First-principles data

With r2SCAN meta-GGA, we obtain for TiNbAl₂ (P4/mmm) a density of states N(E) averaged over approximately EF ± 0.4 eV of 0.565 states/eV per atom.